Computed values

When the fluorine-tungsten pair (F<sub>O</sub>–W<sub>Hf</sub>) in ordered Hf<sub>0.5</sub>Zr<sub>0.5</sub>O<sub>2</sub> (Pc) (polar orthorhombic phase, Hf and Zr in alternate (001) planes, charge +1, spin 1, on the O site with 2 Hf and 1 Zr at a mean 2.11 Å, about C1 symmetry, nucleus: Hf with 7 O at 2.03 to 2.24 Å, 3.42 Å from the atom with the most spin) is calculated with r2SCAN on HSE06 geometries, the Voronoi spin population of the atom is 0.005 electrons. When an F atom (bonded to C; F-C 1.36 Å; one of 4 alike) of intact adsorbed hexafluorobutadiene on pristine Cu(111) (coverage 1.14 × 10¹⁴ cm⁻²) is calculated with RPBE ΔSCF on r2SCAN+rVV10 geometries (remark: not checked against measurements), the E<sub>B</sub>(F 1s) plus adsorbate-free surface work function, minus E<sub>B</sub> of F bonded to C in gaseous C<sub>4</sub>F<sub>6</sub> (F–C 1.31 Å) is -4.13 eV. We ran r2SCAN+rVV10 on antipolar orthorhombic ZrO<sub>2</sub> (Pbca) with 12.5% of the cations replaced by V and 6.25% of the anions by N (zero stress, one Zr<sub>28</sub>V<sub>4</sub>O<sub>60</sub>N<sub>4</sub> special quasirandom structure (SQS)) and found that its effective number of nearest neighbors of V is 3.5, its mean bond length around V is 1.841 Å, its effective number of nearest neighbors of Zr is 6.8, its mean bond length around Zr is 2.144 Å, its effective number of nearest neighbors of O is 3.4 and its mean bond length around O is 2.132 Å. We ran r2SCAN+rVV10 on the band of the antisymmetric N-C stretch of CH3 bonded to N (3 modes per cell) at the reacting site after the step Si-H* + Hf(NMe2)4 → Si-Hf(NMe2)3* + HNMe2 on dimerized 2×1 (100) surface of Si<sub>0.5</sub>Ge<sub>0.5</sub> with one hydrogen atom chemisorbed on each dimer atom (simulation cell of 1.2 nm²) (remark: not checked against measurements; one random arrangement of the alloy; the product may have lower forms) and found that its integrated IR absorption intensity per cell, polarised along the surface normal is 20 km/mol. When vanadium (V, which isn't a vacancy) on Si's site in 3C-SiC (F-43m) (3C polytype, charge 0, spin 1/2, about D2d symmetry, nucleus: V with 4 C at 1.96 Å, part of the defect and with the most spin) is calculated with r2SCAN on HSE06 geometries (remark: transition-metal guests' couplings missed their lab check; the orbital term is left out, and may be large), the isotropic hyperfine constant a<sub>iso</sub> of vanadium-51 is -13.1 MHz and the A<sub>dip</sub>(⁵¹V) (A<sub>∥</sub> = A<sub>iso</sub> + 2A_dip) is -81.8 MHz. We ran r2SCAN-D4//ωB97X-D3(BJ) on gaseous Se(NEt2)(OH) (name: (diethylamido)(hydroxo)selenium) (remark: not checked against measurements; the ion is at best metastable) and found that its adiabatic ionisation potential (AIP) is 7.33 eV. When a short-circuit capacitor model of (001) ZrO<sub>2</sub> in the monoclinic P21/c structure, contacted on both sides by TaN(111) with Ta termination (8 cation planes thick, clamped to the polar phase's lattice, twofold axis a along the polar phase's long axis, rock-salt TaN strained to fit the film, abrupt single-domain model) is calculated with TASK on r2SCAN+rVV10 geometries (remark: the same calculation in HSE06 missed its lab check), the interfacial E<sub>C</sub> − E<sub>F</sub> (top and bottom average) is 0.60 eV and the mean VBO of the two electrode interfaces (E<sub>F</sub> − E<sub>V</sub>) is 4.37 eV. When the nitrogen-titanium pair (N<sub>O</sub>–Ti<sub>Hf</sub>) in HfO<sub>4</sub>Si (I4<sub>1</sub>/amd) (charge 0, spin 1/2, about Cs symmetry, nucleus: Ti with 7 O at 2.01 to 2.27 Å and 1 N at 2.06 Å, part of the defect, 2.06 Å from the atom with the most spin) is calculated with HSE06 (remark: transition-metal guests' couplings missed their lab check), the ⁴⁷Ti Fermi contact term a<sub>iso</sub> is 4.25 MHz and the dipolar hyperfine constant T for ⁴⁷Ti (A∥ = a<sub>iso</sub> + 2T) is -0.39 MHz. We ran harmonic transition-state theory on optB88-vdW//rev-vdW-DF2 on the dissociation of adsorbed SiHC(CH3)(NCH3)2 into adsorbed SiC(CH3)(NCH3)2 and H on Ni/Si-terminated NiSi(010) (b < a < c setting) (remark: the same calculation in rev-vdW-DF2 missed its lab check on barriers; the surface itself rearranges) and found that its log10 k<sub>f</sub>(200 °C) in s⁻¹ is 7.3, its log10 k<sub>f</sub>(300 °C) in s⁻¹ is 8.3 and its log10 k<sub>f</sub>(400 °C) in s⁻¹ is 9.1. We ran HISS on a missing Si atom close to the Si<sub>2</sub>N<sub>2</sub>O/Si(001) heterointerface (Si side of interface 1, d = 3.5 Å) (remark: one site in one model; a nearby site is lower; a lower state of another sort isn't counted; a broken-symmetry spin state; the same calculation in HSE06 missed its lab check) and found that its Fermi energy relative to the Si VBM at which charge states 0 and -1 are equally stable is 1.07 eV. When a surface O atom (bonded to H and Si, and to Al of the adsorbate; 0.2 Å above the adsorbate-free surface's top heavy atom) beside intact adsorbed Al(tBu)3 on OH-terminated α-cristobalite SiO<sub>2</sub>(101) bearing 4.9 single Si–OH groups per square nanometer (coverage 0.61 × 10¹⁴ cm⁻²) is calculated with r2SCAN ΔSCF on r2SCAN+rVV10 geometries (remark: its lab check passed, but had no case like this), the binding energy E<sub>b</sub> of the oxygen 1s level with respect to the vacuum level of the surface without adsorbates (calibrated to one measured line) is 539.29 eV, the O 1s relative binding energy (substrate line set to zero) is 1.32 eV, the ΔBE_initial(O 1s) vs. substrate peak is 1.27 eV and the O 1s final-state shift vs. the substrate line is 0.05 eV. We ran DD-PBE0 on HSE06 geometries on the silicon-vacancy pair (Si<sub>Ga</sub>–V<sub>Ga</sub>) in zinc-blende AsGa (F-43m) (charge 0, spin 1, about C1 symmetry, nucleus: As with 1 Si at 2.36 Å and 2 Ga at 2.46 to 2.48 Å, 3.9 Å from the atom with the most spin) (remark: the ground state is unsure) and found that its Voronoi spin population of the atom is 0.066 electrons.